Relaxed structures from a DFT study of Ti substituting for Al at the coincidence interface of Al-terminated θ-CuAl2(001) with TiN(001)

They can include metastable forms and reference structures, such as a clean host or a free molecule. Learned potentials proposed many of the starting structures, and made any amorphous part.

A periodic cell (Al47Cu24N32Ti33), relaxed in r2SCAN with the first 28 atoms held:
136
Lattice="6.0007 6.0007 0 -6.0007 6.0007 0 0 0 23.5933" pbc="T T T"
N 0.002 0.001 19.098
Ti 1.493 1.511 19.114
N -2.999 3.001 19.098
N 0.002 3.002 19.076
N 3.002 3.002 19.098
Ti -4.49 4.511 19.114
Ti -1.49 4.492 19.114
Ti 1.511 4.511 19.114
N -2.999 6.002 19.076
N 0.002 6.002 19.098
N 3.002 6.002 19.076
Ti -1.508 7.493 19.114
Ti 1.493 7.511 19.114
Ti 4.493 7.493 19.114
N 0.002 9.002 19.076
Ti -1.49 10.494 19.114
Cu 0.002 0.001 21.013
Cu -2.999 3.001 21.013
Cu 3.002 3.002 21.013
Cu 0.002 6.002 21.013
Al 0.997 2.007 22.212
Al -0.994 3.996 22.212
Al -3.994 5.007 22.212
Al 2.007 5.007 22.212
Al -2.004 6.997 22.212
Al 3.997 6.997 22.212
Al 0.997 8.007 22.212
Al -0.994 9.998 22.212
Al -0.941 2.029 1.022
Al 0.97 3.945 1.019
Al -2.025 5.027 1.038
Al 3.968 5.034 1.018
Al -3.941 6.947 1.003
Al 2.054 6.953 1.021
Al -0.935 8.029 1.019
Al 0.972 9.941 1.017
Cu -2.978 2.979 2.244
Cu -5.975 5.979 2.215
Cu 0.025 5.979 2.243
Cu -2.978 8.979 2.216
Al 0.984 2.013 3.4
Al -0.94 3.943 3.435
Al -3.939 5.005 3.421
Al 2.068 5.012 3.42
Al -2.006 6.94 3.417
Al 3.987 6.934 3.416
Al 0.995 8.004 3.439
Al -0.934 9.938 3.4
Cu -2.967 8.968 4.61
Cu 0.03 11.967 4.609
Cu 0.036 5.967 4.659
Cu 3.032 8.964 4.659
Al -0.917 1.994 5.835
Al 1.005 3.916 5.835
Al 4.004 4.992 5.819
Al -3.914 6.912 5.78
Al -0.914 8.007 5.846
Al 0.99 9.916 5.844
Al -1.993 4.989 5.869
Al 2.091 6.91 5.85
Cu -5.94 5.959 7.022
Cu -2.96 8.936 7.023
Cu 0.069 5.945 7.087
Cu 3.055 8.929 7.087
Al 0.986 2.009 8.119
Al -0.91 3.909 8.201
Al -3.892 5.012 8.156
Al 2.131 4.986 8.203
Al -2.02 6.884 8.153
Al 4.006 6.863 8.2
Al 1.004 7.995 8.189
Al -0.894 9.895 8.153
Cu -5.927 6.039 9.501
Cu -3.045 8.918 9.5
Cu -2.996 2.997 9.591
Cu -0.005 5.987 9.592
Ti 4.364 4.63 10.745
Al 1.301 10.359 10.748
Al -1.449 1.524 10.815
Al 1.495 1.498 10.784
Al 1.468 4.439 10.815
Al -1.593 4.585 10.768
Al 1.631 7.36 10.765
Al -1.371 7.686 10.751
N 1.494 1.5 12.744
N -4.504 4.506 12.74
N -1.514 4.508 12.726
N -1.512 7.499 12.741
N 1.49 7.503 12.729
N -1.515 1.532 12.785
Ti -0.007 3.001 12.842
Ti 2.998 2.997 12.818
N 1.463 4.509 12.786
N 4.476 4.519 12.754
Ti -3.019 6.014 12.837
Ti -0.021 6.019 12.838
Ti -0.012 9.006 12.827
Ti 2.976 9.016 12.838
Ti -0.002 11.998 12.814
Ti 2.977 6.017 12.85
Ti 4.487 4.511 14.837
Ti 1.49 1.504 14.858
N -0.008 3.005 14.895
N 2.996 3.008 14.892
Ti -1.511 4.505 14.861
Ti 1.494 4.501 14.882
N -3.008 6.004 14.882
N -0.008 6.005 14.891
N 2.996 6.001 14.905
N 5.99 6.002 14.892
Ti -1.507 7.513 14.877
Ti 1.497 7.501 14.859
Ti 4.495 7.504 14.881
N -0.013 9.009 14.891
N 2.993 9.006 14.891
Ti 1.485 10.504 14.877
N 1.496 1.505 17.032
Ti -3.005 3.006 17.005
Ti -0.001 3.003 17.006
N -4.502 4.504 17.035
N -1.502 4.502 17.037
N 1.499 4.504 17.038
N 4.5 4.501 17.028
Ti -6 6 17.018
Ti -3.001 6.001 17
Ti -0.007 6.005 17.005
Ti 2.997 6.004 17.011
N -1.504 7.502 17.035
N 1.495 7.506 17.034
N 4.497 7.502 17.038
Ti -3 8.999 17.018
Ti -0.001 9.003 17.009
Cu -2.99 2.999 23.428
Cu -5.995 5.994 23.418
Cu 0.004 5.993 23.428
Cu -2.991 8.998 23.419

A slab (Al47Cu24N32Ti33), relaxed in r2SCAN with the first 28 atoms held:
136
Lattice="6.0007 6.0007 0 -6.0007 6.0007 0 0 0 34.26" pbc="T T F"
N 0.001 3.001 12.831
N -2.999 6.002 12.831
N 3.002 6.001 12.831
N 0.001 9.002 12.831
N 0.001 0.001 12.852
Ti 1.492 1.51 12.868
N -2.999 3.001 12.852
N 3.002 3.001 12.852
Ti -4.491 4.51 12.868
Ti -1.49 4.492 12.868
Ti 1.51 4.51 12.868
N 0.001 6.001 12.852
Ti -1.508 7.493 12.868
Ti 1.492 7.511 12.868
Ti 4.493 7.492 12.868
Ti -1.49 10.493 12.868
Cu 0.001 0.001 14.768
Cu -2.999 3.001 14.768
Cu 3.002 3.001 14.768
Cu 0.001 6.001 14.768
Al 0.996 2.006 15.966
Al -0.994 3.996 15.966
Al -3.994 5.006 15.966
Al 2.007 5.006 15.966
Al -2.004 6.997 15.966
Al 3.997 6.996 15.966
Al 0.996 8.007 15.966
Al -0.994 9.997 15.966
N -1.499 1.501 6.493
N 1.501 1.501 6.493
N -4.5 4.501 6.492
N -1.499 4.501 6.493
N 1.501 4.501 6.493
N 4.502 4.501 6.493
N -1.499 7.502 6.492
N 1.501 7.501 6.493
Ti 0.001 0.001 6.655
Ti -2.999 3.001 6.655
Ti 0.001 3.001 6.654
Ti 3.002 3.001 6.655
Ti -2.999 6.001 6.654
Ti 0.001 6.001 6.655
Ti 3.001 6.002 6.654
Ti 0.001 9.002 6.654
N 0.001 0.001 8.643
N -2.999 3.001 8.643
N 0.001 3.001 8.631
N 3.001 3.001 8.643
N -2.999 6.001 8.631
N 0.001 6.001 8.643
N 3.001 6.001 8.63
N 0.001 9.002 8.63
Ti -1.499 1.5 8.662
Ti 1.501 1.502 8.661
Ti -4.498 4.502 8.662
Ti -1.499 4.501 8.661
Ti 1.502 4.502 8.662
Ti -1.5 7.5 8.662
Ti 1.501 7.503 8.662
Ti -1.499 10.501 8.661
Ti 0.001 3.001 10.745
Ti -2.999 6.001 10.745
Ti 3.001 6.001 10.745
Ti 0.001 9.002 10.745
Ti 0.001 0 10.751
N 1.5 1.502 10.803
Ti -3 3.001 10.752
Ti 3.002 3.001 10.751
N -4.498 4.503 10.803
N -1.497 4.499 10.802
N 1.503 4.503 10.803
Ti 0.002 6.002 10.752
N -1.501 7.5 10.803
N 1.5 7.503 10.802
N 4.5 7.5 10.803
N -1.497 10.5 10.802
Cu 0.002 0.003 17.169
Cu 2.997 3.001 17.168
Cu 0.002 6.005 17.175
Cu 2.998 9.001 17.175
Al -2.055 5.055 18.34
Al 3.939 5.06 18.333
Al 0.946 9.964 18.349
Al -0.963 2.054 18.351
Al 0.945 3.966 18.352
Al -3.96 6.963 18.362
Al 2.034 6.971 18.359
Al -0.962 8.053 18.353
Cu -3.009 3.023 19.573
Cu 2.986 3.031 19.556
Cu -0.022 6.011 19.571
Cu 5.97 6.016 19.556
Al 0.944 2.055 20.717
Al -3.991 5.074 20.746
Al -2.078 6.99 20.744
Al 0.941 8.06 20.735
Al -0.984 9.987 20.732
Al -0.986 3.988 20.764
Al 2.012 5.069 20.756
Al 3.931 6.991 20.759
Cu 2.964 3.047 21.94
Cu 5.955 6.038 21.941
Cu -3.03 3.036 21.958
Cu -0.035 6.031 21.954
Al -2.142 5.144 23.109
Al 3.913 5.09 23.118
Al -1.023 8.118 23.115
Al 0.883 10.026 23.118
Al -0.996 2.098 23.183
Al 0.902 3.994 23.181
Al 1.972 7.031 23.165
Al -4.057 7.058 23.184
Cu -3.111 3.117 24.339
Cu -0.114 6.111 24.334
Cu 2.963 3.122 24.352
Cu 5.879 6.043 24.355
Al -1.052 4.059 25.497
Al 1.94 5.127 25.521
Al -4.093 5.186 25.506
Al -2.183 7.092 25.503
Al 3.876 7.067 25.527
Al 0.803 8.198 25.484
Ti 0.898 2.107 25.587
Al -1.092 10.096 25.594
Cu -0.143 6.168 26.767
Cu 2.834 9.151 26.774
Cu 2.874 3.137 26.918
Cu 5.868 6.131 26.922
Al -1.089 2.271 27.743
Al 0.744 4.1 27.743
Al -3.867 6.872 27.744
Al 1.922 7.079 27.735
Al 3.782 5.221 27.838
Al -1.047 8.205 27.797
Al 0.781 10.04 27.791
Al -2.004 5.016 27.894

A slab (Al47Cu24N32Ti33, net moment 1.1 μB), relaxed in r2SCAN with the first 28 atoms held:
136
Lattice="6.0007 6.0007 0 -6.0007 6.0007 0 0 0 34.26" pbc="T T F"
N 0.001 3.001 12.831
N -2.999 6.002 12.831
N 3.002 6.001 12.831
N 0.001 9.002 12.831
N 0.001 0.001 12.852
Ti 1.492 1.51 12.868
N -2.999 3.001 12.852
N 3.002 3.001 12.852
Ti -4.491 4.51 12.868
Ti -1.49 4.492 12.868
Ti 1.51 4.51 12.868
N 0.001 6.001 12.852
Ti -1.508 7.493 12.868
Ti 1.492 7.511 12.868
Ti 4.493 7.492 12.868
Ti -1.49 10.493 12.868
Cu 0.001 0.001 14.768
Cu -2.999 3.001 14.768
Cu 3.002 3.001 14.768
Cu 0.001 6.001 14.768
Al 0.996 2.006 15.966
Al -0.994 3.996 15.966
Al -3.994 5.006 15.966
Al 2.007 5.006 15.966
Al -2.004 6.997 15.966
Al 3.997 6.996 15.966
Al 0.996 8.007 15.966
Al -0.994 9.997 15.966
N -1.499 1.501 6.492
N 1.501 1.501 6.493
N -4.499 4.501 6.492
N -1.499 4.501 6.493
N 1.502 4.501 6.492
N 4.502 4.501 6.494
N -1.499 7.502 6.492
N 1.501 7.502 6.493
Ti 0.001 0.001 6.655
Ti -2.999 3.001 6.655
Ti 0.001 3.001 6.654
Ti 3.002 3.001 6.655
Ti -2.999 6.001 6.654
Ti 0.001 6.001 6.655
Ti 3.001 6.002 6.654
Ti 0.001 9.002 6.654
N 0.001 0.001 8.643
N -2.999 3.001 8.643
N 0.001 3.001 8.63
N 3.001 3.001 8.643
N -2.999 6.001 8.631
N 0.001 6.001 8.643
N 3.001 6.001 8.631
N 0.001 9.002 8.63
Ti -1.499 1.5 8.662
Ti 1.501 1.502 8.662
Ti -4.499 4.502 8.662
Ti -1.499 4.5 8.661
Ti 1.502 4.502 8.662
Ti -1.499 7.501 8.662
Ti 1.501 7.502 8.661
Ti -1.499 10.501 8.662
Ti 0.001 3.001 10.745
Ti -2.999 6.001 10.745
Ti 3.001 6.002 10.745
Ti 0.001 9.002 10.745
Ti 0.002 0.001 10.751
N 1.5 1.502 10.803
Ti -2.999 3.001 10.753
Ti 3.002 3.001 10.751
N -4.498 4.503 10.802
N -1.497 4.5 10.802
N 1.503 4.503 10.803
Ti 0.001 6.002 10.752
N -1.5 7.5 10.802
N 1.5 7.503 10.802
N 4.5 7.5 10.803
N -1.497 10.5 10.803
Cu 0.002 0.003 17.173
Cu -3 3.001 17.172
Cu 2.999 3.003 17.173
Cu 0.002 6.001 17.173
Al -2.051 5.052 18.348
Al -0.954 8.051 18.35
Al -0.952 2.051 18.359
Al 0.952 3.958 18.36
Al 3.956 5.047 18.358
Al -3.96 6.965 18.357
Al 2.039 6.966 18.353
Al 0.95 9.961 18.351
Cu -3.002 3.012 19.565
Cu 3.001 3.011 19.57
Cu -0.009 6.006 19.565
Cu 5.993 6.004 19.57
Al 0.953 2.05 20.741
Al -0.967 3.971 20.745
Al -3.972 5.048 20.742
Al 2.029 5.046 20.748
Al -2.046 6.976 20.742
Al 3.958 6.977 20.747
Al 0.946 8.058 20.733
Al -0.961 9.967 20.764
Cu -0.011 6.023 21.949
Cu 2.981 9.016 21.949
Cu -0.003 0.022 21.962
Cu 2.981 3.008 21.961
Al -0.972 2.067 23.142
Al 0.938 3.976 23.142
Al -2.049 5.052 23.137
Al 2.038 6.967 23.137
Al 3.965 5.039 23.151
Al -3.976 6.98 23.156
Al -0.979 8.077 23.153
Al 0.927 9.981 23.154
Cu -0.012 6.04 24.343
Cu 2.965 9.015 24.345
Cu -0.005 0.031 24.373
Cu 2.973 3.01 24.373
Al -0.972 3.978 25.503
Al -3.957 5.063 25.492
Al 2.025 5.075 25.458
Al -2.063 6.962 25.49
Al 3.931 6.981 25.457
Al 0.868 8.135 25.525
Al 0.932 2.073 25.567
Al -1.117 10.123 25.683
Cu 0.038 6.086 26.814
Cu 2.922 8.957 26.82
Cu -0.048 0.084 26.872
Cu 2.917 3.056 26.871
Ti 3.368 5.645 27.699
Al -3.811 6.817 27.704
Al -0.994 2.148 27.829
Al 0.864 4.017 27.838
Al -1.959 4.961 27.818
Al -1.048 8.143 27.752
Al 0.866 10.05 27.754
Al 1.508 7.49 28.303

A slab (Al47Cu24N32Ti33, net moment 1.7 μB), relaxed in r2SCAN with the first 28 atoms held:
136
Lattice="6.0007 6.0007 0 -6.0007 6.0007 0 0 0 34.26" pbc="T T F"
N 0.001 3.001 12.831
N -2.999 6.002 12.831
N 3.002 6.001 12.831
N 0.001 9.002 12.831
N 0.001 0.001 12.852
Ti 1.492 1.51 12.868
N -2.999 3.001 12.852
N 3.002 3.001 12.852
Ti -4.491 4.51 12.868
Ti -1.49 4.492 12.868
Ti 1.51 4.51 12.868
N 0.001 6.001 12.852
Ti -1.508 7.493 12.868
Ti 1.492 7.511 12.868
Ti 4.493 7.492 12.868
Ti -1.49 10.493 12.868
Cu 0.001 0.001 14.768
Cu -2.999 3.001 14.768
Cu 3.002 3.001 14.768
Cu 0.001 6.001 14.768
Al 0.996 2.006 15.966
Al -0.994 3.996 15.966
Al -3.994 5.006 15.966
Al 2.007 5.006 15.966
Al -2.004 6.997 15.966
Al 3.997 6.996 15.966
Al 0.996 8.007 15.966
Al -0.994 9.997 15.966
Ti -1.499 10.502 4.62
N -1.499 1.526 6.517
N 1.501 1.501 6.487
N -4.472 4.501 6.516
N -1.499 4.501 6.498
N 1.475 4.501 6.517
N 4.501 4.501 6.498
N -1.499 7.476 6.516
N 1.501 7.501 6.482
Ti 2.945 2.945 6.603
Ti -5.942 6.057 6.603
Ti 2.94 6.061 6.605
Ti 0.062 8.942 6.604
Ti -2.976 3.024 6.668
Ti -0.024 3.025 6.665
Ti -2.974 5.977 6.665
Ti -0.022 5.978 6.668
N 0.001 0 8.634
N -2.998 3.002 8.649
N -0.001 3.002 8.637
N 3.002 3.001 8.634
N -2.997 6 8.636
N 0 6 8.648
N 3.002 6.001 8.623
N 0.001 9.002 8.623
Ti -1.498 10.501 8.554
Ti 1.501 1.501 8.669
Ti -1.498 4.5 8.686
Ti 1.542 4.5 8.662
Ti -1.501 7.542 8.662
Ti 1.501 7.503 8.67
Ti 4.503 7.46 8.662
Ti 1.462 10.504 8.662
Ti -0.004 3.007 10.746
Ti -2.993 5.995 10.746
N -1.5 1.5 10.803
N 1.5 1.502 10.798
Ti -2.995 3.006 10.754
Ti 2.999 2.999 10.761
N -4.497 4.503 10.803
N -1.497 4.5 10.812
N 1.502 4.502 10.803
Ti -5.997 6.003 10.76
Ti -0.004 5.997 10.754
Ti 2.994 6.008 10.751
N -1.501 7.499 10.803
N 1.5 7.503 10.799
Ti 0.008 8.995 10.751
N -1.497 10.5 10.786
Cu 0.001 0.001 17.174
Cu -2.999 3 17.176
Cu 3.002 3.001 17.173
Cu 0.002 6.001 17.176
Al -0.953 2.045 18.357
Al 0.954 3.954 18.357
Al -2.045 5.044 18.356
Al 3.961 5.039 18.357
Al -3.956 6.959 18.355
Al 2.042 6.96 18.359
Al -0.951 8.046 18.356
Al 0.953 9.956 18.355
Cu 0.001 0 19.566
Cu -2.999 3.002 19.568
Cu -0.001 6 19.569
Cu -2.999 8.999 19.567
Al 0.967 2.033 20.745
Al -0.956 3.958 20.748
Al -3.963 5.035 20.746
Al 2.035 5.036 20.744
Al -2.037 6.963 20.747
Al 3.964 6.964 20.742
Al -0.954 9.958 20.739
Al 0.963 8.037 20.758
Cu -2.996 3.001 21.955
Cu -0.004 5.997 21.957
Cu -2.997 9 21.954
Cu 0.002 11.998 21.953
Al -0.958 2.036 23.142
Al 0.965 3.96 23.145
Al 3.969 5.033 23.146
Al -2.036 5.035 23.167
Al -3.955 6.956 23.153
Al 2.044 6.956 23.154
Al -0.947 8.045 23.155
Al 0.956 9.947 23.152
Cu -2.988 8.998 24.349
Cu 0.003 11.989 24.347
Cu 0.016 5.997 24.361
Cu 3.005 8.987 24.358
Al 0.941 2.057 25.499
Al -0.956 3.956 25.533
Al -3.949 5.043 25.505
Al 2.076 5.039 25.488
Al 3.965 6.925 25.483
Al -2.042 6.952 25.506
Al 0.937 8.065 25.529
Al -1.011 10.012 25.618
Cu 0.014 0.03 26.789
Cu 2.966 2.986 26.791
Cu 0.017 6.024 26.83
Cu 2.977 8.99 26.825
Al 2.282 6.73 27.664
Al -0.937 2.075 27.771
Al 0.912 3.921 27.765
Al -2.069 5.073 27.782
Al -3.932 6.93 27.785
Al -0.945 8.103 27.762
Al 0.896 9.94 27.757
